Computed values

1. the gas-phase ion-pair formation e⁻ + Rh(MeCp)(C4H6) → Rh(MeCp)⁻ + 1,3-C4H6⁺ + e⁻, ligand: butadiene: PBE0-D3(BJ)//ωB97X-D3(BJ) (remark: not checked against measurements; the double hybrid and the other functionals disagree) thermodynamic threshold (T = 0 K) 11.41 eV
2. Si(100)-(2×1), with one H on each dimer atom, etch step (*Ge)(*Si)(*SiH)SiF + HF(g) + H2O(g) → (*Ge)(*Si)SiF2 + *SiH2 + H2O(g) (HF breaking the Si-Si dimer bond, with H2O as the proton's relay; Ge in place of one of the site's Si neighbours), 1.18 nm² cell: transition-state theory on RPBE//r2SCAN+rVV10 (remark: r2SCAN+rVV10 missed its lab check on barriers) log10(k/s⁻¹) from the adsorbed state at 25 °C -12.1, log10(k/s⁻¹) from the adsorbed state at 250 °C -2.2
3. gas-phase dissociative ionization e⁻ + AlH(tBu) → Al(tBu) + H⁺ + 2 e⁻: PBE0-D3(BJ)//ωB97X-D3(BJ) (remark: not checked against measurements) thermodynamic threshold (T = 0 K) 15.67 eV
4. surface step CCCH2CH(O)O* + O* → CCCHCH(O)O* + OH* on the (110) face of tungsten: r2SCAN+rVV10//rev-vdW-DF2 (remark: not checked against measurements) reaction energy for separately adsorbed reactants and products 1.42 eV
5. a-InGaZnO4 cooled at a rate of 270 × 10¹² K/s, Ga atom (bonded to 4 O; 3.58 Å from the defect) at an O vacancy (charge +2; the missing O was bonded to 1 In, 1 Ga and 1 Zn; nearest metals In at 2.6 Å, Zn at 2.7 Å, Zn at 2.8 Å, Ga at 2.9 Å and In at 3.1 Å): r²SCAN (remark: such values missed their lab check; a learned potential made the glass; includes a lasting rearrangement of the glass) ⁷¹Ga QCC (C_Q) 21.2 MHz, asymmetry ηQ of the quadrupole coupling tensor 0.15
6. *CH3N(CH)CH2 → *CH3N(C)CH2 + *H over Mo(110): optB88-vdW//rev-vdW-DF2 (remark: not checked against measurements) reaction energy for separately adsorbed reactants and products -0.34 eV
7. elementary step Rh(CH2CHCH2)3* → Rh(CH2CHCH2)2(CH2CHCH)* + H* at the Al/Rh-terminated (110) surface of RhAl: rev-vdW-DF2 (remark: the barrier may be too low, as DFT didn't follow the whole path) C-H bond length in the transition state (breaking bond) 1.62 Å, ν‡ (magnitude of the imaginary frequency, fixed slab) 725 cm⁻¹, net QTAIM charge on the adsorbate in the transition state -0.19 e, ZPE correction to Ea,fwd -0.13 eV
8. orthorhombic titanium disilicide (TiSi2) (Fddd, no. 70), C bound to the Si vacancy, relative to the vacancy-free host, C adjacent to 3 Si and 1 Ti, CH4 as C source and H2 as by-product, pure Si as reservoir for the removed Si: PBEsol on rescaled r2SCAN geometries (remark: not checked against measurements) energy of solution ΔE_sol (ZPE not included) 4.70 eV, ZPE-corrected solution energy (ZPE from r2SCAN) 4.13 eV